First-principles data

Task: estimate the r²SCAN+rVV10 result for γ-GaSe (R3m) (at 600 K).
Answer: median heat-carrier speed in the least thermally conductive direction 1.3 km/s and κ-weighted median phonon lifetime for transport along the least conductive direction 41 ps

Q: What does r²SCAN+U give for trigonal Ba2Zn2Ga2Cr7Sn2O22 (P-3m1, #164) (temp. 600 K)?
A: The median heat-carrier speed in the least thermally conductive direction is 2.2 km/s and the κ-weighted median phonon lifetime for transport along the least conductive direction is 13 ps.

Task: estimate the r²SCAN result for CaB2C6 (Fmm2) (at 600 K).
Answer: median heat-carrier speed in the least thermally conductive direction 4.4 km/s and κ-weighted median phonon lifetime for transport along the least conductive direction 4.7 ps

Task: estimate the r²SCAN+rVV10 result for SnP2Se6 (R3) (at 600 K).
Answer: median group speed of heat-carrying modes in the direction of best heat conduction 1.6 km/s and median relaxation time τ of the heat carriers in the direction of maximum thermal conductivity 9.4 ps